Computed values

tetragonal CuRhSb2Sr [#129]
functional: r²SCAN
(ρλ)_max (worst transport axis): 81.8 ×10⁻¹⁶ Ω m²

orthorhombic BiO3Sc [#62]
functional: r²SCAN
energy above hull (E_hull): 25 meV/atom
E_coh: 5.51 eV atom⁻¹
volumetric mass density: 7.28 g/cc
E_form (SOC): -2.459 eV atom⁻¹

Tl2PbGeCl6 [C2/m]
functional: r²SCAN+rVV10
⟨V_Bader⟩(Tl): 34.0 Å³
⟨V_Bader⟩(Pb): 23.4 Å³
⟨V_Bader⟩(Ge): 15.7 Å³
⟨V_Bader⟩(Cl): 31.6 Å³

orthorhombic Al2Nb [#63]
functional: r²SCAN
ΔHf: -0.38 eV atom⁻¹